Calculated properties

DFT-r2SCAN gives rhombohedral Al7Nb4Ta2 [#166] a formation energy of -0.36 eV per atom. DFT-PBEsol predicts that tetragonal Al2Zn2Sr [#139] has a formation energy of -0.29 eV per atom. DSH gives a substitutional Lu impurity at the La site (Lu_La) in delafossite CuLaO2 [#166] (site fraction 1/8) a calculated widest gap near the Fermi level of 4.695 eV and a calculated gap between filled and empty levels of 4.695 eV. DFT-PBEsol gives a thin (110)-oriented layer of ordered Rb0.2K0.8F (approx. thickness: 11 Å, orientation: {321} (parent cubic basis)) a lattice constant a of 6.576 Å, a lattice constant b of 8.495 Å, a mean distance to the nearest neighbour of 2.519 Å and a height between the outermost atoms of 9.735 Å. TM gives a thin (100)-oriented layer of Zn3Pt (about 8 Å thick, with palladium in place of the outermost platinum) (remark: doubtful) a density of states within about 0.2 eV of the Fermi level of 0.285 states/eV per atom. r2SCAN+rVV10 gives a substitutional Ge impurity at the Al site (Ge_Al) in rhombohedral AlRbC2O6 [#148] (site fraction 1/4) a substitution energy of 6.44 eV. DFT-PBEsol gives a (110)-oriented surface of tetragonal ordered Hf0.75Zr0.25Fe [#123] (8.8 Å thin film) (remark: doubtful) a density of states within about 0.2 eV of the Fermi level of 0.954 states/eV per atom. HISS gives neutral antisite Cu on the Ti sublattice (Cu_Ti) in orthorhombic Al6CuTi [#65] (supercell of 32 atoms) a density of states within about 0.4 eV of the Fermi level of 0.284 states/eV per atom. optB88-vdW predicts that Hf2Si [I4/mcm] has a density of states within about 0.4 eV of the Fermi level of 0.472 states/eV per atom. MEAM (force field) gives orthorhombic CoCrMn7 [#42] a shear modulus (Hill average) of 42.68 GPa, a Young's modulus (Hill average) of 116.7 GPa, a highest zone-centre vibration of the computed cell of 213.7 cm⁻¹, a Poisson's ratio (Hill average) of 0.367, a longitudinal speed of sound in a polycrystal of 5.217 km/s and a transverse speed of sound in a polycrystal of 2.389 km/s. DFT-PBEsol gives a substitutional N impurity at the C site (N_C) (site 2 of 3) in rhombohedral Ti3Nb2C5 [#166] (site fraction 1/20) a density of states within about 0.4 eV of the Fermi level of 0.302 states/eV per atom. DFT-HSE06 gives the (10-10) surface of Mg4Rh2PtAu [R-3m] (3.8 Å film) (remark: doubtful) a density of states within about 0.2 eV of the Fermi level of 0.325 states/eV per atom. DFT-HSE06 predicts that a (110)-oriented surface of tetragonal Pd3Co [#123] (5.7 Å thin film) has a work function of 4.74 eV. r2SCAN0 predicts that Au substituting for Cu in chalcopyrite CuGaSe2 [I-42d] (1 in 10) has a calculated widest gap near the Fermi level of 2.143 eV and a calculated gap between filled and empty levels of 2.143 eV. As measured, undoped CuGaSe2 (chalcopyrite, I-42d) has a band gap of 1.63 eV (298 K, one of two listed values). DFT-r2SCAN predicts that a neutral missing Zn atom (V_Zn) in monoclinic ZnGd2O4 [#12] (supercell size: 28 atoms, reference: pure elements) (remark: doubtful) has a formation energy of 5.17 eV. DFT-PBEsol gives hexagonal CoIrV [#194] a density of states within about 0.4 eV of the Fermi level of 0.744 states/eV per atom. optB86b-vdW predicts that a substitutional Hf impurity at the Ti site (Hf_Ti) in monoclinic V5Ti [#12] (site fraction 1/4) (remark: doubtful: it includes the strain energy of another functional's geometry) has a substitution energy of 0.41 eV. BEEF-vdW gives orthorhombic NbZnF6 [#71] (remark: doubtful: the average over energy may be far from the value at the Fermi level itself, and can even change the other way) a density of states within about 0.4 eV of the Fermi level of 1.024 states/eV per atom. rev-vdW-DF2 predicts that Sr5Ca3Si4 [Pm] has a calculated widest gap near the Fermi level of 0.410 eV and a calculated gap between filled and empty levels of 0.410 eV. TM gives a sheet of Hf3Zr2S9Te [Cm] (2 layers) (remark: doubtful) an ionization potential of 5.31 eV. MACE-MPA-0+D3(BJ) (machine-learned potential) gives cubic zinc gallium selenide [#227] a formation energy of -0.54 eV per atom. MVS predicts that the (11-20) surface of Ca2Au2AsSb [P3m1] (9.0 Å film) has an electron affinity of 3.02 eV. DFT-PBEsol gives a (010)-oriented surface of orthorhombic Ru2WV3 [#65] (19.1 Å thin film) a work function of 4.84 eV. vdW-DF predicts that a (100)-oriented surface of tetragonal GaRh2CaGe [#129] (4.1 Å thin film) has a calculated band gap of 0.00 eV. DFT-PBEsol gives the (001) surface of Sc2Se3 [Fddd] (11.4 Å film) a surface energy of 0.49 J/m². DFT-HSE06 gives monoclinic ordered Hf2.75Ti0.25N4 [#6] a formation energy of -1.70 eV per atom. r2SCAN-L gives neutral antisite Al on the Ga sublattice (Al_Ga) in tetragonal AlGaBeTe4 [#82] (supercell of 35 atoms) a calculated widest gap near the Fermi level of 1.411 eV and a calculated gap between filled and empty levels of 1.411 eV. DFT-r2SCAN predicts that tetragonal IrHfCa [#129] has a density of states within about 0.4 eV of the Fermi level of 0.867 states/eV per atom. DFT-r2SCAN gives orthorhombic Cu3NiCo3 [#44] (remark: without LO-TO splitting) a highest zone-center phonon frequency of 266 cm⁻¹. DFT-PBEsol gives neutral antisite Sn on the Mn sublattice (Sn_Mn) in orthorhombic SnMnCuSe4 [#74] (supercell of 28 atoms) a mean outward shift of the defect site's first shell of neighbours of 0.217 Å and a largest shift of a host atom of 0.307 Å. DFT-HSE06 gives monoclinic yttrium pentaphosphide [#11] a calculated widest gap near the Fermi level of 0.694 eV and a calculated gap between filled and empty levels of 0.694 eV. DFT-PBEsol gives a neutral missing Ni atom (V_Ni) (next to 2 Fe, 8 Ni and 2 Pt) in tetragonal Ni12Pt2FeMn [#123] (supercell size: 32 atoms, reference: pure elements) a formation energy of 1.66 eV.